* Hf<sub>3</sub>S<sub>5</sub>Se, free-standing 2D crystal, +0.75% in-plane biaxial strain: HSE06 theoretical VBM–CBM gap 2.0 eV
* TaAsCl, sheet, +1.6% uniaxial strain along a shortest lattice vector: PBEsol theoretical VBM–CBM gap 0.0 eV
* Ga3SbPAs [P3m1]: LDA theoretical VBM–CBM gap 0.0 eV
* YH<sub>2</sub>F [P4/mmm, tetragonal]: LDA (VWN) theoretical VBM–CBM gap 2.1 eV